At the PBE0@PBE level, ZrPtGe (F-43m) ((111) biaxial strain, ε = -2%) shows a calculated lowest direct band-gap energy E_dir of 2.961 eV.
According to DFT (PBEsol), fcc Ca (Fm-3m) has a resistivity ρ at 300 K of 9.7 uOhm cm. When it is measured, the resistivity is 3.42 μΩ cm (298 K).